Computed values

## amorphous InGaZnO4 quenched at 270 K/ps, O atom (neighbours Ga at 1.88 Å (which has 4 O), Ga at 1.97 Å (5 O), In at 2.24 Å (5 O), In at 2.55 Å (6 O)), defect-free, melt-quenched sample 3, broadened by 1 eV, energy scale aligned to the experimental peak of ZnO
LAK with a full core hole on r2SCAN geometries results
remark: not checked against measurements; a learned potential made the glass
peak cross-section of the O K-edge absorption (1st of 2 peaks): 1.16 Mb
peak cross-section of the O K-edge absorption (2nd of 2 peaks): 0.37 Mb